Within r²SCAN+rVV10, a neutral Te vacancy in CdZnTe2 in P-4m2 (Te-rich) is found to have a defect formation enthalpy ΔH_f of 2.71 eV.

Within DFT (r2SCAN), a neutral Eu vacancy in EuHgSn in P63mc (Eu-rich) is found to have a defect formation enthalpy ΔH_f of 2.23 eV.

Within DFT (r2SCAN), a neutral sulfur monovacancy in CuAlSeS in #24 (S-rich growth conditions) is found to have a defect formation enthalpy ΔH_f of 3.65 eV.

A neutral strontium monovacancy in SrGeO3 in #2 (Wyckoff 2i, x = 0.42, y = 0.84, z = 0.99, strontium-rich growth) was studied in DFT (r2SCAN), where its defect formation enthalpy ΔH_f equals 10.97 eV.

A neutral lanthanum monovacancy in LaCu2Ge2 in #139 (La-rich growth conditions) was studied in DFT (r2SCAN), where its defect formation enthalpy ΔH_f equals 4.79 eV.

Within r²SCAN+rVV10, a neutral tin monovacancy in Sn5Te7 in #164 (1a site (0, 0, 0), Sn-rich conditions) is found to have a defect formation enthalpy ΔH_f of 0.77 eV.

A neutral niobium monovacancy in Nb2Pt3 in #71 (Nb-rich growth conditions) was studied in DFT (r2SCAN), where its defect formation enthalpy ΔH_f equals 2.78 eV.

A neutral Zr vacancy in Zr3ZnN in Cmcm (site 8f at 0 0.37 0.05, Zr-rich) was studied in DFT (r2SCAN), where its defect formation enthalpy ΔH_f equals 3.38 eV.

Within DFT (r2SCAN), a neutral O vacancy in Sr2GeO4 in Pna21 (site 4a at 0.14 0.33 0.61, O-rich) is found to have a defect formation enthalpy ΔH_f of 3.92 eV.

A neutral platinum monovacancy in SrPt4Ge12 in #204 (Pt-rich growth conditions) was studied in DFT (r2SCAN) (remark: ends as Ge on Pt's site beside a vacancy of Ge), where its defect formation enthalpy ΔH_f equals 2.44 eV.

Within r²SCAN+U, a neutral strontium monovacancy in Sr5Mn5O13 in #83 (1a site (0, 0, 0), Sr-rich conditions) is found to have a defect formation enthalpy ΔH_f of 8.09 eV.

A neutral barium monovacancy in Ba3Sc4O9 in #166 (Wyckoff position 6c at (0, 0, 0.42), Ba-rich limit) was studied in DFT (r2SCAN), where its defect formation enthalpy ΔH_f equals 8.10 eV.

Within r²SCAN+U, a neutral Mn vacancy in BaMnF4 in Cmc21 (Mn-rich) is found to have a defect formation enthalpy ΔH_f of 4.62 eV.

A neutral vanadium monovacancy in Ba3V4O13 in #15 (8f site at (0.09, 0.19, -0.0), V-rich conditions) was studied in DFT (r2SCAN), where its defect formation enthalpy ΔH_f equals 11.15 eV.

A neutral selenium monovacancy in orthorhombic Sb2Se3 (Wyckoff position 4c at (0.05, 0.25, 0.63), Se-rich limit) was studied in r²SCAN+rVV10, where its defect formation enthalpy ΔH_f equals 1.67 eV.

A neutral copper monovacancy in pyrite-type CuSe2 (Cu-rich growth conditions) was studied in DFT (r2SCAN), where its defect formation enthalpy ΔH_f equals 0.89 eV.